DFT results

Crystal  Symmetry  Case  Theory  Remark  Result
Hf₃SnSe₂S₆  -  atomically thin sheet  DFT-PBE  -  ⟨d_NN⟩ 2.586 Å; thickness t measured between outermost atomic centres 3.299 Å; a 7.429 Å; unit cell dimension b 12.82 Å; mean bond length at the Sn site for 6-fold coordination 2.650 Å; mean bond length at the Hf site for 6-fold coordination 2.594 Å
CaAu₂Cd  Fm3̄m  Ag(Au) center, 1 in 16  DFT-r2SCAN  -  DOS within ~0.4 eV of E_F 0.355 states/eV per atom
MnZn(110) slab  Pm3̄m  10.4 Å film  DFT-PBEsol  -  ⟨d_NN⟩ 2.543 Å; slab thickness between the outermost nuclei 8.551 Å; shortest interatomic distance 2.531 Å
BN  P6̄m2  C(N) center (site 1 of 2), 5.56% C  r2SCAN+rVV10  -  a 2.512 Å; cell length c 6.497 Å; average bond length at the dopant site (3 nearest neighbors) 1.503 Å; ΔV/V (per-atom volumes) 0.754 %
IrRh₄Al₅  P4/m  -  DFT-PBE  doubtful  DOS within ~0.4 eV of E_F 0.276 states/eV per atom
CuZnS₂  P4̄m2  neutral V(S) center, 32-atom cell, from the pure elements  DFT-PBEsol  -  E_f 1.3 eV
ZrTi₃O₈  Pm  neutral V(O) center (site 5 of 8), 24-atom cell, from the pure elements  DFT-PBEsol  -  E_f 5.8 eV
SrCo2As2  I4/mmm  (101) surface, 3.7 Å film  optB88-vdW  -  DOS within ~0.2 eV of E_F 1.492 states/eV per atom